Simulation summary

Task: estimate the AM05 result for a (110) slab of tetragonal Al2CuNiRu (I4mm, #107) (8.4 Å film).
Answer: E_vac − EF 4.67 eV

Q: What does r2SCAN meta-GGA give for a (10-10) slab of rhombohedral LuNaO2 (R-3m, #166) (4.8 Å film)?
A: The E_vac − EF is 3.60 eV.

Q: What does r2SCAN meta-GGA give for a slab model of the (001) surface of InTi (about 10 Å thick ({10-10} on the underlying hexagonal axes), with Au for the outermost In) (remark: doubtful)?
A: The E_vac − EF is 4.39 eV.

Task: estimate the DFT-LDA result for a (100) slab of monoclinic BiInS2 (P21/m, #11) (12.5 Å film) (remark: doubtful).
Answer: E_vac − EF 4.74 eV

Task: estimate the r2SCAN meta-GGA result for the (10-10) surface of In3Ga4Ge2 (P-62m) (12.5 Å film).
Answer: E_vac − EF 4.10 eV

Task: estimate the HSE06 hybrid DFT result for the (0001) surface of Ni3Sn-type La3Al (P63/mmc) (13.4 Å film).
Answer: E_vac − EF 3.14 eV

Q: What does DFT (PBEsol) give for a (111) slab of cubic Ra2Sn (Fm-3m, #225) (19.6 Å film)?
A: The E_vac − EF is 2.05 eV.

Q: What does HSE06 hybrid DFT give for a slab model of the (110) surface of CuTi4Zn (about 10 Å thick, with Ag for the outermost Cu) (remark: doubtful: the cells may be in different spin or electronic states, so their differences needn't come from the stated change)?
A: The E_vac − EF is 3.86 eV.

Q: What does DFT (PBEsol) give for a (001) slab of orthorhombic Ge6MoNb2 (C222, #21) (13.4 Å film)?
A: The E_vac − EF is 4.13 eV.

Task: estimate the HSE06 hybrid DFT result for a slab model of the (0001) surface of cobalt (about 10 Å thick, with Rh for the outermost Co).
Answer: E_vac − EF 5.25 eV

Q: What does BEEF-vdW give for a (110) slab of tetragonal PdPt8 (I4/mmm, #139) (11.7 Å film)?
A: The E_vac − EF is 5.89 eV.

Task: estimate the DFT-LDA result for a (11-20) slab of rhombohedral As2In5P3 (R-3m, #166) (5.8 Å film).
Answer: E_vac − EF 4.67 eV

Task: estimate the DFT (PBEsol) result for Mg replacing Sb (MgSb) (site 2 of 3) in a sheet of BiSb3SeTe5 (1 in 6) (remark: doubtful).
Answer: E_vac − EF 5.21 eV

Q: What does WC give for a (11-20) slab of hexagonal Cu2Nb (P6/mmm, #191) (10.6 Å film)?
A: The E_vac − EF is 4.66 eV.

Task: estimate the HSE03 result for a (110) slab of monoclinic Ag2AuIn2Pd2 (C2/m, #12) (11.3 Å film).
Answer: E_vac − EF 4.05 eV

Q: What does HSE12 give for a (100) slab of tetragonal Cr8N (P42/mnm, #136) (4.1 Å film)?
A: The E_vac − EF is 4.95 eV.

Q: What does HSE06 hybrid DFT give for a (001) slab of monoclinic CuNbTe2 (P21/m, #11) (20.6 Å film)?
A: The E_vac − EF is 4.28 eV.

Task: estimate the HSE06 hybrid DFT result for the (11-20) surface of Ni3Si4 (R-3m) (3.6 Å film).
Answer: E_vac − EF 4.74 eV

Task: estimate the DFT (PBEsol) result for a (001) slab of monoclinic IrLi2Na2O4 (C2/m, #12) (18.0 Å film).
Answer: E_vac − EF 2.59 eV

Task: estimate the rev-vdW-DF2 result for a (110) slab of tetragonal Ir2MgSc3 (P4/mmm, #123) (4.4 Å film).
Answer: E_vac − EF 3.68 eV

Task: estimate the r2SCAN meta-GGA result for a (110) slab of tetragonal CuRh4 (I4/m, #87) (12.6 Å film).
Answer: E_vac − EF 4.77 eV

Task: estimate the r2SCAN meta-GGA result for a (001) slab of monoclinic In3Pt2Y2 (C2/m, #12) (13.6 Å film).
Answer: E_vac − EF 4.05 eV

Q: What does BEEF-vdW give for a (110) slab of tetragonal Mg3SnZn2 (P4/mmm, #123) (9.4 Å film)?
A: The E_vac − EF is 3.89 eV.

Q: What does DFT-LDA give for a (101) slab of tetragonal SnV2 (I4/mmm, #139) (6.1 Å film)?
A: The E_vac − EF is 3.97 eV.

Q: What does rev-vdW-DF2 give for the (010) surface of Y2PtSi (Amm2) (5.9 Å film)?
A: The E_vac − EF is 3.79 eV.

Task: estimate the r2SCAN meta-GGA result for the (11-20) surface of VGaO2 (R-3m) (6.9 Å film).
Answer: E_vac − EF 3.94 eV

Q: What does DFT-LDA give for the (11-20) surface of Be2Hf (P6/mmm) (11.3 Å film)?
A: The E_vac − EF is 4.42 eV.

Q: What does optB88-vdW give for a (11-20) slab of rhombohedral AgBaZn2 (R-3m, #166) (6.7 Å film)?
A: The E_vac − EF is 3.22 eV.

Q: What does r2SCAN+SOC give for a (0001) slab of rhombohedral Al2Ga2Rh3 (R-3m, #166) (13.5 Å film)?
A: The E_vac − EF is 4.76 eV.

Q: What does DFT (PBEsol) give for the (110) surface of Hf3P (I-4) (15.0 Å film)?
A: The E_vac − EF is 3.41 eV.

Task: estimate the rev-vdW-DF2 result for a (100) slab of orthorhombic Ca5SrZn6 (Cmmm, #65) (7.8 Å film).
Answer: E_vac − EF 3.22 eV

Q: What does HSE06 hybrid DFT give for a (010) slab of orthorhombic MoPd5 (Cmmm, #65) (5.8 Å film)?
A: The E_vac − EF is 4.20 eV.